Relaxed structures from a DFT study of Re on Si's site at the Lomer edge dislocation in Si (Fd-3m)

They can include metastable forms and reference structures, such as a clean host or a free molecule. Learned potentials proposed many of the starting structures, and made any amorphous part.

The defect in the dipole's cell (ReSi559, charge +1, net moment 2 μB), relaxed in r2SCAN:
560
Lattice="19.118 -19.3038 -1.9265 19.1181 19.3038 1.9234 0 0 15.3992" pbc="T T T"
Si 19.157 -17.244 -0.002
Si 21.188 -15.866 -0.002
Si 17.328 -15.847 -0.003
Si 15.882 -11.682 -0.002
Si 19.617 -11.742 -0.002
Si 23.463 -11.734 -0.002
Si 12.09 -11.6 -0.002
Si 25.446 -10.372 -0.002
Si 10.188 -10.291 -0.002
Si 14.018 -10.325 -0.002
Si 17.774 -10.32 -0.002
Si 21.544 -10.348 -0.002
Si 8.274 -6.464 -0.001
Si 12.115 -6.469 -0.001
Si 15.82 -6.319 -0.001
Si 19.534 -6.191 -0.001
Si 23.402 -6.165 -0.002
Si 27.358 -6.04 -0.002
Si 31.281 -6.041 -0.003
Si 10.196 -5.233 -0.001
Si 6.493 -5.013 -0.001
Si 13.9 -5.022 -0.001
Si 17.577 -4.822 -0.001
Si 21.403 -4.802 0
Si 25.3 -4.742 -0.001
Si 33.34 -4.743 -0.003
Si 29.32 -4.579 -0.004
Si 9.009 -1.237 -0.001
Si 11.393 -1.24 0
Si 5.41 -0.759 0
Si 14.993 -0.762 0.001
Si 1.537 -0.704 0.001
Si 18.877 -0.703 0.005
Si 35.902 -0.666 -0.002
Si 22.769 -0.647 0.015
Si 31.976 -0.567 -0.01
Si 26.726 -0.521 0.015
Si 18.842 -18.591 1.923
Si 17.552 -14.491 1.919
Si 21.38 -14.496 1.922
Si 19.512 -13.112 1.921
Si 23.386 -13.137 1.922
Si 15.8 -12.996 1.919
Si 10.19 -9.008 1.921
Si 14.031 -9.031 1.918
Si 17.778 -8.984 1.922
Si 21.549 -8.955 1.922
Si 25.449 -8.936 1.923
Si 29.315 -8.931 1.923
Si 8.262 -7.738 1.924
Si 12.123 -7.746 1.922
Si 15.879 -7.638 1.922
Si 19.626 -7.561 1.923
Si 23.471 -7.569 1.923
Si 27.379 -7.488 1.923
Si 10.198 -3.988 1.924
Si 6.588 -3.713 1.925
Si 13.81 -3.72 1.924
Si 17.394 -3.463 1.923
Si 21.23 -3.428 1.924
Si 25.182 -3.345 1.924
Si 33.469 -3.348 1.923
Si 29.333 -3.122 1.923
Si 8.512 -2.47 1.924
Si 11.889 -2.475 1.924
Si 4.988 -2.092 1.925
Si 15.411 -2.098 1.924
Si 19.209 -2.056 1.924
Si 23.085 -2.02 1.924
Si 35.569 -2.02 1.922
Si 27.087 -1.908 1.924
Si 31.575 -1.902 1.922
Si 7.936 1.899 1.924
Si 12.469 1.896 1.925
Si 3.921 2.026 1.924
Si 16.499 2.024 1.925
Re 26.93 1.959 1.924
Si 20.415 2.071 1.925
Si 24.273 2.126 1.925
Si 34.431 2.104 1.921
Si 30.855 2.504 1.922
Si 10.2 3.112 1.924
Si 6.035 3.345 1.924
Si 14.372 3.342 1.925
Si 18.352 3.443 1.925
Si 22.236 3.514 1.925
Si 28.796 3.574 1.919
Si 32.813 3.728 1.921
Si 25.778 3.995 1.921
Si 8.256 7.481 1.924
Si 12.134 7.48 1.925
Si 16.041 7.569 1.925
Si 19.88 7.572 1.924
Si 23.601 7.656 1.923
Si 27.368 7.759 1.921
Si 10.195 8.923 1.924
Si 14.059 8.932 1.925
Si 17.954 8.961 1.925
Si 21.712 9.009 1.924
Si 25.452 9.028 1.922
Si 23.682 13.005 1.923
Si 16.114 13.136 1.924
Si 19.975 13.118 1.924
Si 18.11 14.503 1.924
Si 21.928 14.496 1.923
Si 29.187 5.069 3.729
Si 19.192 -17.248 3.847
Si 21.209 -15.865 3.847
Si 17.38 -15.844 3.847
Si 15.878 -11.685 3.843
Si 19.615 -11.743 3.845
Si 23.463 -11.734 3.847
Si 12.067 -11.63 3.8
Si 25.446 -10.372 3.847
Si 10.195 -10.285 3.848
Si 14 -10.345 3.823
Si 17.77 -10.322 3.846
Si 21.543 -10.348 3.846
Si 8.275 -6.465 3.849
Si 12.115 -6.471 3.847
Si 15.82 -6.321 3.846
Si 19.534 -6.192 3.847
Si 23.401 -6.166 3.848
Si 27.358 -6.041 3.849
Si 31.281 -6.041 3.848
Si 10.197 -5.234 3.849
Si 6.493 -5.014 3.849
Si 13.9 -5.023 3.848
Si 17.576 -4.824 3.847
Si 21.403 -4.803 3.847
Si 25.299 -4.742 3.848
Si 33.34 -4.744 3.849
Si 29.32 -4.579 3.849
Si 9.01 -1.237 3.849
Si 11.393 -1.24 3.849
Si 5.41 -0.759 3.849
Si 14.993 -0.763 3.847
Si 1.537 -0.704 3.849
Si 18.875 -0.705 3.845
Si 35.901 -0.665 3.846
Si 22.768 -0.649 3.834
Si 26.725 -0.521 3.832
Si 7.547 0.548 3.849
Si 12.855 0.546 3.849
Si 3.6 0.672 3.849
Si 16.807 0.669 3.849
Si 20.698 0.716 3.848
Si 34.087 0.759 3.849
Si 28.198 1.285 3.84
Si 10.196 4.572 3.849
Si 6.164 4.742 3.849
Si 14.227 4.738 3.849
Si 18.122 4.807 3.849
Si 32.986 5.019 3.841
Si 8.23 6.034 3.849
Si 12.16 6.032 3.849
Si 16.117 6.167 3.849
Si 19.977 6.203 3.847
Si 31.121 6.359 3.794
Si 25.454 10.308 3.849
Si 14.061 10.367 3.849
Si 16.038 11.734 3.85
Si 23.611 11.695 3.849
Si 12.134 11.816 3.849
Si 19.874 11.754 3.85
Si 18.293 15.871 3.849
Si 22.119 15.851 3.849
Si 20.308 17.255 3.848
Si 31.976 -0.567 3.854
Si 24.61 0.782 3.865
Si 30.556 1.24 3.857
Si 21.939 4.833 3.862
Si 25.571 5.122 3.921
Si 23.639 6.376 3.87
Si 27.407 6.494 3.853
Si 21.719 10.338 3.852
Si 17.957 10.351 3.85
Si 18.846 -18.59 5.773
Si 17.573 -14.486 5.772
Si 21.39 -14.495 5.772
Si 19.525 -13.107 5.772
Si 23.392 -13.135 5.772
Si 15.822 -12.991 5.773
Si 10.196 -9.007 5.774
Si 14.023 -9.046 5.753
Si 17.777 -8.985 5.77
Si 21.547 -8.956 5.771
Si 25.448 -8.937 5.772
Si 29.315 -8.932 5.773
Si 8.266 -7.74 5.774
Si 12.127 -7.745 5.772
Si 15.872 -7.648 5.763
Si 19.624 -7.561 5.771
Si 23.469 -7.571 5.772
Si 27.378 -7.489 5.773
Si 10.199 -3.988 5.773
Si 6.588 -3.713 5.774
Si 13.811 -3.72 5.772
Si 17.393 -3.465 5.772
Si 21.232 -3.422 5.765
Si 25.183 -3.333 5.765
Si 33.469 -3.349 5.776
Si 29.329 -3.119 5.775
Si 8.512 -2.471 5.773
Si 11.889 -2.475 5.774
Si 4.988 -2.092 5.774
Si 15.41 -2.098 5.772
Si 19.207 -2.053 5.772
Si 23.084 -2.005 5.768
Si 35.567 -2.017 5.772
Si 27.09 -1.89 5.78
Si 31.575 -1.906 5.779
Si 7.939 1.898 5.774
Si 12.456 1.895 5.774
Si 3.934 2.025 5.774
Si 16.461 2.02 5.774
Si 20.319 2.052 5.775
Si 24.118 2.11 5.782
Si 34.513 2.097 5.771
Si 27.613 2.453 5.793
Si 31.001 2.488 5.779
Si 10.196 3.11 5.774
Si 6.042 3.345 5.774
Si 14.352 3.341 5.774
Si 18.301 3.437 5.774
Si 22.125 3.463 5.777
Si 25.713 3.731 5.78
Si 32.923 3.727 5.773
Si 29.291 3.983 5.751
Si 8.256 7.481 5.774
Si 12.134 7.48 5.774
Si 16.042 7.568 5.774
Si 19.883 7.568 5.776
Si 23.598 7.663 5.799
Si 27.383 7.763 5.782
Si 10.195 8.922 5.774
Si 14.06 8.931 5.774
Si 17.956 8.958 5.774
Si 21.709 9.012 5.783
Si 25.458 9.023 5.773
Si 23.682 13.005 5.774
Si 16.114 13.136 5.775
Si 19.976 13.118 5.775
Si 18.111 14.503 5.775
Si 21.928 14.496 5.774
Si 19.195 -17.247 7.698
Si 21.212 -15.864 7.698
Si 17.386 -15.841 7.697
Si 15.89 -11.678 7.698
Si 19.624 -11.739 7.698
Si 23.466 -11.733 7.698
Si 12.112 -11.57 7.697
Si 25.448 -10.371 7.698
Si 10.195 -10.287 7.698
Si 14.036 -10.305 7.698
Si 17.78 -10.316 7.699
Si 21.549 -10.344 7.698
Si 8.278 -6.465 7.698
Si 12.12 -6.471 7.697
Si 15.812 -6.335 7.696
Si 19.534 -6.19 7.694
Si 23.401 -6.163 7.693
Si 27.356 -6.041 7.698
Si 31.281 -6.042 7.698
Si 10.2 -5.234 7.698
Si 6.495 -5.014 7.698
Si 13.902 -5.022 7.698
Si 17.57 -4.831 7.696
Si 21.402 -4.798 7.693
Si 25.3 -4.738 7.694
Si 33.34 -4.745 7.7
Si 29.318 -4.581 7.699
Si 9.008 -1.239 7.698
Si 11.39 -1.242 7.699
Si 5.412 -0.759 7.699
Si 14.982 -0.766 7.698
Si 1.539 -0.704 7.699
Si 18.853 -0.712 7.699
Si 22.732 -0.664 7.699
Si 35.902 -0.665 7.697
Si 26.671 -0.552 7.705
Si 31.964 -0.546 7.698
Si 7.547 0.548 7.699
Si 12.848 0.546 7.699
Si 3.603 0.672 7.699
Si 16.791 0.667 7.699
Si 20.664 0.708 7.7
Si 24.542 0.766 7.702
Si 34.094 0.767 7.697
Si 28.126 1.233 7.714
Si 30.505 1.243 7.698
Si 10.195 4.571 7.699
Si 6.168 4.742 7.699
Si 14.223 4.738 7.699
Si 18.117 4.807 7.699
Si 21.929 4.821 7.701
Si 25.605 5.036 7.703
Si 33.013 5.026 7.697
Si 29.297 5.225 7.688
Si 8.232 6.034 7.699
Si 12.159 6.032 7.699
Si 16.114 6.166 7.699
Si 19.977 6.199 7.699
Si 23.675 6.32 7.701
Si 27.392 6.478 7.698
Si 31.217 6.459 7.688
Si 17.958 10.349 7.7
Si 21.718 10.34 7.706
Si 25.459 10.305 7.699
Si 14.061 10.366 7.699
Si 16.039 11.733 7.7
Si 23.614 11.692 7.699
Si 12.134 11.815 7.699
Si 19.873 11.755 7.702
Si 18.291 15.874 7.698
Si 22.119 15.852 7.698
Si 20.307 17.257 7.698
Si 18.846 -18.59 9.623
Si 17.573 -14.486 9.623
Si 21.39 -14.495 9.623
Si 19.525 -13.107 9.623
Si 23.392 -13.135 9.623
Si 15.822 -12.991 9.623
Si 10.197 -9.005 9.621
Si 14.025 -9.043 9.641
Si 17.78 -8.981 9.625
Si 21.55 -8.951 9.623
Si 25.448 -8.935 9.623
Si 29.315 -8.932 9.623
Si 8.266 -7.739 9.623
Si 12.129 -7.743 9.624
Si 15.874 -7.644 9.632
Si 19.628 -7.555 9.624
Si 23.472 -7.563 9.623
Si 27.378 -7.488 9.623
Si 10.198 -3.989 9.623
Si 6.587 -3.713 9.623
Si 13.808 -3.722 9.624
Si 17.387 -3.469 9.621
Si 21.221 -3.433 9.623
Si 25.168 -3.347 9.623
Si 33.466 -3.344 9.622
Si 29.324 -3.119 9.622
Si 8.51 -2.472 9.623
Si 11.887 -2.476 9.624
Si 4.988 -2.092 9.624
Si 15.406 -2.099 9.623
Si 19.199 -2.06 9.623
Si 23.066 -2.019 9.624
Si 35.568 -2.017 9.622
Si 27.068 -1.911 9.623
Si 31.57 -1.897 9.622
Si 7.939 1.898 9.624
Si 12.453 1.895 9.624
Si 3.936 2.025 9.624
Si 16.455 2.02 9.624
Si 20.312 2.053 9.624
Si 24.107 2.103 9.624
Si 34.518 2.101 9.621
Si 27.616 2.479 9.622
Si 30.999 2.478 9.622
Si 10.195 3.11 9.624
Si 6.043 3.345 9.624
Si 14.348 3.341 9.624
Si 18.295 3.437 9.625
Si 22.119 3.461 9.624
Si 25.7 3.729 9.623
Si 32.92 3.723 9.621
Si 29.305 3.987 9.621
Si 8.257 7.481 9.624
Si 12.134 7.48 9.624
Si 16.041 7.568 9.624
Si 19.881 7.567 9.624
Si 23.61 7.635 9.623
Si 27.381 7.755 9.621
Si 10.196 8.922 9.624
Si 14.06 8.931 9.624
Si 17.956 8.958 9.624
Si 21.72 8.995 9.623
Si 25.456 9.017 9.622
Si 23.684 13.005 9.622
Si 16.115 13.135 9.625
Si 19.973 13.123 9.624
Si 18.109 14.506 9.624
Si 21.929 14.496 9.623
Si 19.192 -17.248 11.548
Si 21.209 -15.865 11.548
Si 17.38 -15.844 11.548
Si 19.616 -11.741 11.549
Si 23.463 -11.733 11.548
Si 25.446 -10.371 11.548
Si 10.197 -10.283 11.547
Si 17.772 -10.319 11.549
Si 21.544 -10.346 11.548
Si 8.275 -6.465 11.548
Si 12.116 -6.47 11.549
Si 27.357 -6.04 11.548
Si 31.281 -6.041 11.547
Si 10.197 -5.233 11.549
Si 6.493 -5.014 11.548
Si 33.341 -4.744 11.545
Si 29.319 -4.58 11.546
Si 9.008 -1.239 11.548
Si 11.39 -1.242 11.549
Si 5.411 -0.76 11.549
Si 14.983 -0.765 11.549
Si 1.539 -0.705 11.549
Si 18.853 -0.713 11.548
Si 22.732 -0.663 11.55
Si 35.902 -0.665 11.546
Si 26.672 -0.551 11.541
Si 31.964 -0.546 11.546
Si 7.547 0.548 11.549
Si 12.848 0.546 11.549
Si 3.603 0.672 11.549
Si 16.791 0.667 11.549
Si 20.665 0.708 11.548
Si 24.543 0.767 11.547
Si 34.094 0.767 11.545
Si 28.126 1.234 11.53
Si 30.505 1.243 11.546
Si 10.195 4.571 11.549
Si 6.167 4.742 11.549
Si 14.223 4.738 11.55
Si 18.117 4.807 11.55
Si 21.929 4.821 11.547
Si 25.605 5.036 11.542
Si 33.013 5.025 11.545
Si 8.231 6.034 11.549
Si 12.159 6.032 11.55
Si 16.114 6.166 11.55
Si 19.977 6.199 11.549
Si 23.676 6.32 11.545
Si 27.392 6.479 11.544
Si 17.959 10.349 11.549
Si 21.719 10.341 11.54
Si 25.459 10.306 11.544
Si 14.061 10.365 11.549
Si 16.04 11.732 11.549
Si 23.614 11.692 11.546
Si 12.134 11.815 11.549
Si 19.873 11.755 11.545
Si 18.291 15.874 11.549
Si 22.119 15.852 11.548
Si 20.308 17.256 11.548
Si 15.879 -11.683 11.551
Si 12.069 -11.628 11.594
Si 14.002 -10.343 11.572
Si 15.821 -6.318 11.552
Si 19.536 -6.187 11.551
Si 23.403 -6.162 11.552
Si 13.901 -5.021 11.55
Si 17.578 -4.82 11.551
Si 21.404 -4.797 11.553
Si 25.301 -4.737 11.553
Si 29.298 5.226 11.552
Si 31.218 6.46 11.553
Si 23.599 7.664 13.446
Si 18.842 -18.592 13.472
Si 17.553 -14.49 13.475
Si 21.38 -14.496 13.473
Si 19.512 -13.11 13.473
Si 23.386 -13.137 13.473
Si 15.8 -12.995 13.475
Si 10.19 -9.007 13.474
Si 14.031 -9.03 13.477
Si 17.779 -8.983 13.474
Si 21.548 -8.955 13.473
Si 25.449 -8.936 13.473
Si 29.315 -8.931 13.472
Si 8.262 -7.738 13.473
Si 12.123 -7.745 13.474
Si 15.879 -7.637 13.475
Si 19.626 -7.56 13.474
Si 23.47 -7.57 13.474
Si 27.378 -7.488 13.472
Si 10.198 -3.987 13.474
Si 6.587 -3.713 13.474
Si 13.81 -3.719 13.475
Si 17.396 -3.459 13.476
Si 21.233 -3.421 13.481
Si 25.184 -3.332 13.481
Si 33.469 -3.349 13.469
Si 29.329 -3.118 13.47
Si 8.511 -2.471 13.474
Si 11.888 -2.474 13.474
Si 4.987 -2.092 13.474
Si 15.41 -2.096 13.474
Si 19.21 -2.05 13.477
Si 23.084 -2.004 13.48
Si 35.568 -2.017 13.471
Si 27.091 -1.889 13.466
Si 31.574 -1.905 13.464
Si 7.939 1.898 13.474
Si 12.456 1.895 13.475
Si 3.934 2.025 13.474
Si 16.461 2.02 13.475
Si 20.32 2.053 13.474
Si 24.12 2.111 13.468
Si 34.513 2.097 13.471
Si 27.615 2.455 13.451
Si 31 2.488 13.465
Si 10.196 3.11 13.475
Si 6.041 3.344 13.474
Si 14.352 3.341 13.475
Si 18.301 3.437 13.475
Si 22.125 3.463 13.471
Si 25.714 3.733 13.465
Si 32.923 3.727 13.47
Si 29.292 3.986 13.49
Si 8.256 7.481 13.474
Si 12.134 7.479 13.475
Si 16.042 7.568 13.475
Si 19.883 7.568 13.472
Si 27.385 7.766 13.459
Si 10.195 8.922 13.474
Si 14.06 8.931 13.475
Si 17.956 8.958 13.475
Si 21.709 9.012 13.464
Si 25.458 9.024 13.471
Si 23.682 13.006 13.471
Si 16.115 13.135 13.473
Si 19.975 13.119 13.472
Si 18.11 14.504 13.473
Si 21.928 14.497 13.472
Si 25.573 5.125 15.323
Si 7.546 0.548 15.399
Si 12.855 0.546 15.399
Si 3.6 0.672 15.399
Si 16.807 0.669 15.399
Si 20.699 0.717 15.401
Si 24.611 0.783 15.385
Si 34.088 0.759 15.393
Si 30.554 1.24 15.387
Si 28.197 1.289 15.406
Si 10.196 4.572 15.399
Si 6.164 4.742 15.399
Si 14.227 4.738 15.4
Si 18.122 4.807 15.4
Si 21.939 4.833 15.386
Si 32.987 5.02 15.401
Si 8.23 6.034 15.399
Si 12.16 6.032 15.4
Si 16.117 6.167 15.4
Si 19.977 6.203 15.401
Si 23.639 6.376 15.376
Si 31.122 6.361 15.447
Si 27.407 6.497 15.388
Si 21.72 10.338 15.395
Si 25.454 10.308 15.395
Si 14.061 10.366 15.399
Si 17.957 10.351 15.398
Si 16.038 11.734 15.398
Si 23.611 11.695 15.396
Si 12.134 11.815 15.398
Si 19.874 11.754 15.397
Si 18.291 15.873 15.398
Si 22.118 15.852 15.398
Si 20.307 17.257 15.398
Si 29.188 5.072 15.511
